Calculated properties

We ran PBE+U on orthorhombic Na3Cr2Co2O8 in Pmmn and found that its net magnetization is 0.0 μB per atom.
We ran PBE on a sheet of CrPS4 and found that its net magnetization is 0.5 μB per atom.